## tetragonal WSi2 (space group I4/mmm), (001) surface, 15.6 Å film
PBEsol results
surface energy: 2.83 J/m2

## C3 Ge1 Si6 Sn2 (space group Cm)
r2SCAN results
remark: doubtful
density of states within about 0.4 eV of the Fermi level: 0.092 states/eV per atom

## ordered Si0.5Sn0.5 (space group R3m), neutral tin vacancy (VSn) (next to 1 Si and 3 Sn), 32-atom cell
SCAN results
density of states within about 0.4 eV of the Fermi level: 0.240 states/eV per atom

## ordered Sc2In0.5Ga0.5 (space group P-6m2)
PBE results
density of states within about 0.2 eV of the Fermi level: 1.345 states/eV per atom
shear modulus (Hill average): 38.35 GPa
Young's modulus (Hill average): 97.14 GPa
elastic constant C11: 121.5 GPa
elastic constant C12: 66.10 GPa
elastic constant C13: 30.61 GPa

## zinc-blende ScN (space group F-43m), neutral lithium interstitial (Li(i)), 32-atom cell
r2SCAN results
theoretical widest gap near the Fermi level: 2.777 eV
theoretical gap between filled and empty levels: 0.000 eV
lab value: undoped ScN (Fm-3m): band gap = 0.9 eV

## Ag3 As1 S4 (space group P-43m), neutral silver interstitial (Ag(i)), 32-atom cell
r2SCAN results
density of states within about 0.4 eV of the Fermi level: 0.100 states/eV per atom

## Si1 Ti1 (space group Cmmm), (100) surface plane, 9.1 Å film
PBE results
density of states within about 0.2 eV of the Fermi level: 0.836 states/eV per atom

## Hf1 S4 Sn1 (space group P2/m), two-dimensional (2D) nanosheet, 2 layers
PET-OMat-S+D3(BJ) (machine-learned potential) results
cleavage energy: 0.36 J/m2

## Pd1 Se1 Te1 (space group P3m1), bromine dopant on a selenium site (BrSe) (site 1 of 3), 1 in 12
PBE+D3(BJ) results
lattice constant a: 3.920 Å
lattice constant c: 14.70 Å
mean distance from the doped site to its 3 nearest neighbours: 2.706 Å
change in volume per atom: 0.874 %

## Cu3 S3 Se1 Ta1 (space group R3m)
r2SCAN results
electron effective mass: 1.18 m_e

## In1 N3 Sc2 (space group C2/m)
PBEsol results
mean distance from In to its 6 nearest neighbours: 2.284 Å

## ordered In0.75Ga0.25Se0.75S0.25 (space group P3m1)
r2SCAN+rVV10 results
theoretical widest gap near the Fermi level: 0.918 eV
theoretical gap between filled and empty levels: 0.918 eV

## ordered Sc0.25Ga0.5Al0.25N (space group Cm)
PBE results
transverse speed of sound in a polycrystal: 4.774 km/s
elastic Debye temperature: 734.7 K

## Nb1 O4 Y1 (space group P2/c)
PBE results
lattice constant a: 5.133 Å
lattice constant b: 5.487 Å
lattice constant c: 5.339 Å

## zinc-blende ZnO, (110) surface plane, 9.8 Å film
PBE results
surface energy: 0.88 J/m2

## Fe1 Ni1, (110)-oriented slab, about 9 Å thick ({100} on the underlying cubic axes)
PW91 results
magnetic moment: 1.69 μB/atom